DFT (r2SCAN) run on NbS2, sheet, two layers, parallel, S over a hollow finished: work function Φ = 6.21 eV